Calculated properties

DFT-PBEsol run on Fe3Mn2Pd3 (space group Pmmm), -0.8% biaxial strain in the (001) plane (remark: not the ground state) finished: volume = 13.2 Å³ per atom
WC run on HfV5 (space group Cmmm) finished: computed band gap = 0.00 eV
r2SCAN+D3(BJ) run on Fe8S4Se3Te (space group I4mm), +1.2% uniaxial strain along [100] finished: lattice constant c = 10.59 Å, density = 5.590 g/cm³, mean distance to the nearest neighbour = 2.180 Å, shortest distance from Fe to its first shell of neighbours = 2.125 Å, longest distance from Fe to its first shell of neighbours = 2.600 Å, mean transverse strain = -0.459 %
PET-OMat-S (machine-learned potential) run on BOs6Si2 (space group P-62m), on the lattice of Fe6BSi2 finished: elastic constant C11 = 881.2 GPa, elastic constant C12 = 768.3 GPa, elastic constant C13 = 744.5 GPa, elastic constant C33 = 493.5 GPa, elastic constant C44 = 369.2 GPa
MACE-MPA-0 (machine-learned potential) run on Mg4Mo3N8W (space group Imm2), -3% biaxial strain in the (001) plane, other dimensions held finished: energy relative to the unstrained cell = 26.61 meV/atom, mean in-plane stress, positive in tension = -15.00 GPa
mBEEF run on Ba2FeO6Ta (space group P4/mmm), on the lattice of Sr2FeTaO6 finished: density of states within about 0.2 eV of the Fermi level = 0.151 states/eV per atom, spin polarisation near the Fermi level = -67.69 %
DFT-PBEsol run on Ca2MnO3 (space group Immm) finished: onset of strong absorption (10 per μm) = 3.256 eV, reflectance at 589 nm = 16.66 %, refractive index at 589 nm = 2.376, extinction coefficient at 589 nm = 0.073, refractive index at 193 nm = 2.104, extinction coefficient at 193 nm = 0.947
DFT-HSE06 run on Au2U (space group P6/mmm) (remark: not the ground state; doubtful: it relaxed to a cell whose proportions differ from the given one's by over 8%) finished: lowest optical phonon at the zone centre (negative if imaginary) = 70.21 cm⁻¹
N12-SX run on SSn7Te6 (space group C2/m), on the lattice of Pb7STe6 finished: computed band gap = 0.47 eV
DFT-HSE06 run on CsK2Pt2RbTe4 (space group C2), +0.5% biaxial strain in the (010) plane finished: volume = 35.6 Å³ per atom
WC run on InRu2Y3 (space group P4/mmm) finished: density of states within about 0.2 eV of the Fermi level = 0.534 states/eV per atom
DFT-PBEsol run on Mg2MoSe5 (space group Cmcm), at 15 GPa finished: density of states within about 0.4 eV of the Fermi level = 0.491 states/eV per atom
DFT (LDA) run on Cl4Cs2I2W (space group I4/mmm) finished: density of states within about 0.2 eV of the Fermi level = 1.124 states/eV per atom
DFT-r2SCAN run on Co4Hf8Sb3Sn (space group Cm) finished: computed band gap = 0.00 eV
DFT (LDA) run on NbS5Te3W3 (space group P3m1), -1.5% biaxial strain in the (0001) plane finished: density of states within about 0.4 eV of the Fermi level = 0.308 states/eV per atom
PET-OMat-S (machine-learned potential) run on MnSn2Zr6 (space group P-62m), at 8 GPa finished: volume = 20.1 Å³ per atom